Computed values

Crystal & Case & Functional & Remark & Result \\
\hline
amorphous In-Ga mixed oxide with a molar In-to-Ga ratio of 2:1 & O atom (bonded to 1 In and 2 Ga; 2.67 Å from the defect) at interstitial H (charge +1; as a hydroxyl; nearest metals In at 2.3 Å, In at 2.6 Å, In at 2.7 Å, In at 2.7 Å and Ga at 3.0 Å) & LAK on r²SCAN geometries & such values missed their lab check; a learned potential made the glass & ¹⁷O NMR quadrupolar coupling parameter C_Q 5.26 MHz \\
amorphous In-Zn mixed oxide with a molar In-to-Zn ratio of 1:2 & O atom (bonded to 1 In and 3 Zn; 3.32 Å from the defect) at an O vacancy with one H 2.6 Å away (charge -1; as H on metal; the missing O was bonded to 2 In and 1 Zn; the metals nearest to the vacant site are Zn at 1.7 Å, In at 1.7 Å, In at 1.9 Å, In at 3.2 Å and Zn at 3.7 Å) & LAK on r²SCAN geometries & such values missed their lab check; a learned potential made the glass; metals trap two of the electrons, and in HSE06 such forms are almost never as stable as charge +1 & ¹⁷O NMR quadrupolar coupling parameter C_Q -2.72 MHz \\
amorphous phase of In-Ga-Zn-O with 1:2:1 cation stoichiometry & O atom (bonded to 2 In and 1 Ga at 1.85 to 2.18 Å), undefected host, quenched structure no. 5 & r²SCAN with semicore states & such values missed their lab check; a learned potential made the glass & ¹⁷O NMR quadrupolar coupling parameter C_Q 2.74 MHz \\
amorphous phase of In-Ga-Zn-O with 5:1:6 cation stoichiometry & O atom (bonded to 1 In and 3 Zn; 3.92 Å from the defect) at interstitial H (charge +1; as a hydroxyl; nearest metals Zn at 2.5 Å, Zn at 2.5 Å, Zn at 2.5 Å, Zn at 2.6 Å and Zn at 2.8 Å) & LAK on r²SCAN geometries & such values missed their lab check; a learned potential made the glass; includes a lasting rearrangement of the glass & ¹⁷O NMR quadrupolar coupling parameter C_Q 1.38 MHz \\
amorphous In-Zn mixed oxide with a molar In-to-Zn ratio of 5:1 & O atom (bonded to 3 In and 1 Zn; 3.39 Å from the defect) at an O vacancy (charge +2; the missing O was bonded to 3 In; nearest metals In at 2.5 Å, In at 2.6 Å, In at 2.6 Å, In at 3.4 Å and In at 3.4 Å) & LAK on r²SCAN geometries & such values missed their lab check; a learned potential made the glass & ¹⁷O NMR quadrupolar coupling parameter C_Q 2.42 MHz \\
amorphous phase of In-Ga-Zn-O with 2:1:1 cation stoichiometry & O atom (bonded to 3 In and 1 Zn; 3.64 Å from the defect) at interstitial H (charge +1; as a hydroxyl; nearest metals In at 2.5 Å, In at 2.5 Å, Ga at 2.5 Å, Ga at 2.5 Å and In at 2.9 Å) & DFT-r2SCAN & such values missed their lab check; a learned potential made the glass & ¹⁷O NMR quadrupolar coupling parameter C_Q -2.23 MHz; EFG tensor asymmetry 0.44 \\
amorphous phase of In-Ga-Zn-O with 3:2:1 cation stoichiometry & O atom (bonded to 1 In, 1 Ga and 1 Zn at 1.82 to 2.05 Å), undefected host, quenched structure no. 6 & r²SCAN with semicore states & such values missed their lab check; a learned potential made the glass & ¹⁷O NMR quadrupolar coupling parameter C_Q 3.20 MHz \\
amorphous Ga-Zn mixed oxide with a molar Ga-to-Zn ratio of 1:1 & O atom (bonded to 1 Ga and 3 Zn; 2.84 Å from the defect) at an O vacancy (charge +2; the missing O was bonded to 2 Ga and 1 Zn; nearest metals Zn at 2.0 Å, Ga at 2.2 Å, Ga at 2.9 Å, Zn at 3.3 Å and Ga at 3.5 Å) & HSE06 on r²SCAN geometries & such values missed their lab check; a learned potential made the glass & ¹⁷O NMR quadrupolar coupling parameter C_Q 1.83 MHz \\
amorphous phase of In-Ga-Zn-O with 2:1:3 cation stoichiometry & O atom (bonded to 1 In, 1 Ga and 1 Zn; 3.04 Å from the defect) at an O vacancy (charge +2; the missing O was bonded to 2 Ga and 2 Zn; nearest metals Ga at 2.1 Å, Zn at 2.2 Å, Zn at 2.4 Å, Ga at 2.4 Å and Zn at 3.2 Å) & DFT-r2SCAN & such values missed their lab check; a learned potential made the glass & ¹⁷O NMR quadrupolar coupling parameter C_Q 5.39 MHz; EFG tensor asymmetry 0.71 \\
amorphous InGaZnO4 & O atom (bonded to 2 In and 2 Zn; 3.26 Å from the defect) at an O vacancy with one H 3.5 Å away (charge -1; as H on metal; the missing O was bonded to 3 In and 1 Zn; the metals nearest to the vacant site are Zn at 1.5 Å, Zn at 1.7 Å, Zn at 1.8 Å, Zn at 2.4 Å and Zn at 3.2 Å) & DFT-r2SCAN & such values missed their lab check; a learned potential made the glass; metals trap two of the electrons, and in HSE06 such forms are almost never as stable as charge +1; includes a lasting rearrangement of the glass & ¹⁷O NMR quadrupolar coupling parameter C_Q -3.10 MHz; EFG tensor asymmetry 0.76 \\
amorphous In-Ga-Zn oxide (In:Ga:Zn = 10:1:1) & O atom (bonded to 4 In at 2.18 to 2.26 Å), defect-free, quenched sample 5 & LAK on r²SCAN geometries & such values missed their lab check; a learned potential made the glass & ¹⁷O NMR quadrupolar coupling parameter C_Q 2.85 MHz \\
amorphous Ga-Zn oxide (Ga:Zn = 2:1) & O atom (bonded to 2 Ga and 2 Zn; 2.62 Å from the defect) at an O vacancy (charge +2; the missing O was bonded to 3 Ga and 1 Zn; nearest metals Ga at 2.4 Å, Ga at 2.4 Å, Ga at 2.5 Å, Zn at 2.7 Å and Zn at 3.0 Å) & LAK on r²SCAN geometries & such values missed their lab check; a learned potential made the glass; includes a lasting rearrangement of the glass & ¹⁷O NMR quadrupolar coupling parameter C_Q 4.53 MHz \\
amorphous In-Zn oxide (In:Zn = 2:1) & O atom (bonded to 3 In; 2.64 Å from the defect) at an O vacancy holding one H (charge -1; as H on metal; the missing O was bonded to 3 In; nearest metals In at 1.7 Å, In at 2.3 Å, In at 2.5 Å, In at 3.0 Å and In at 3.0 Å) & LAK on r²SCAN geometries & such values missed their lab check; a learned potential made the glass; the structure isn't a minimum in HSE06; it may ionize in a larger cell; metals trap two of the electrons, and in HSE06 such forms are almost never as stable as charge +1 & ¹⁷O NMR quadrupolar coupling parameter C_Q 4.61 MHz \\
amorphous In-Ga-Zn oxide (In:Ga:Zn = 1:4:1) & O atom (bonded to 1 In, 2 Ga and 1 Zn at 1.88 to 2.40 Å), defect-free, quenched sample 5 & r²SCAN with semicore states & such values missed their lab check; a learned potential made the glass & ¹⁷O NMR quadrupolar coupling parameter C_Q -4.16 MHz \\
amorphous In-Ga oxide (In:Ga = 1:1) & O atom (bonded to 1 In and 2 Ga; 2.91 Å from the defect) at an O vacancy holding one H (charge +1; as H on metal; the missing O was bonded to 2 In and 2 Ga; nearest metals Ga at 1.6 Å, In at 2.2 Å, In at 2.3 Å, Ga at 2.6 Å and Ga at 3.6 Å) & LAK on r²SCAN geometries & such values missed their lab check; a learned potential made the glass & ¹⁷O NMR quadrupolar coupling parameter C_Q 5.66 MHz \\
amorphous In-Zn oxide (In:Zn = 1:3) & O atom (bonded to 1 In and 3 Zn; 3.24 Å from the defect) at an O vacancy with one H 3.4 Å away (charge -1; as H on metal; the missing O was bonded to 4 Zn; the metals nearest to the vacant site are In at 1.8 Å, Zn at 1.9 Å, Zn at 1.9 Å, Zn at 2.7 Å and Zn at 3.1 Å) & DFT-r2SCAN & such values missed their lab check; a learned potential made the glass; it may ionize in a larger cell; metals trap two of the electrons, and in HSE06 such forms are almost never as stable as charge +1 & ¹⁷O NMR quadrupolar coupling parameter C_Q 3.11 MHz; EFG tensor asymmetry 0.79 \\